Calculated properties

Crystal & Symmetry & System & Theory & Q$_{Bader}$(Ir), q = +2 [e] & Q$_{Bader}$(Ir), q = +1 [e] & Q$_{Bader}$(Ir), q = -1 [e] \\
\hline
Al$_3$GaP$_4$ & P$\bar{4}$3m & iridium at the gallium position, atomically ordered alloy & DFT (r2SCAN) & -0.13 & -0.12 & -0.17 \\